Computed values

SnPdLu in P6̄2m, no. 189, element: Sn by r2SCAN, harmonic => single-axis r.m.s. atomic displacement √⟨u²⟩ of Sn at T = 298 K (r2SCAN meta-GGA) 0.079 angstrom
Hf8Pd7BeSn8 in F-43m, element: Sn by r2SCAN, harmonic => single-axis r.m.s. atomic displacement √⟨u²⟩ of Sn at T = 298 K (r2SCAN meta-GGA) 0.072 angstrom